First-principles data

Task: estimate the HSE06 result for PbSrAsSbO6 (F-43m) (remark: doubtful: two programs disagree under PBEsol).
Answer: theoretical smallest direct gap 2.503 eV

Q: What does HISS give for BeHg3S4 (P-43m)?
A: The theoretical smallest direct gap is 1.970 eV and the mh* (harmonic average over directions) is 0.845 m₀.

Task: estimate the rVV10 result for C2H14F4O5TeZr (P-1).
Answer: theoretical smallest direct gap 4.124 eV

Q: What does r2SCAN+D3(BJ) give for Sc2CI2 (P-3m1) (biaxial ε∥ = -1%, (0001) plane)?
A: The theoretical smallest direct gap is 1.359 eV.